At the DFT-r2SCAN level, the (101) surface of Cd5OS4 in I-4m2 shows a γ_surf of 0.6 J/m^2. According to DFT-r2SCAN, a (110)-oriented Ba2CaSeO6 surface in Fm-3m, no. 225 has a γ_surf of 1.2 J/m^2.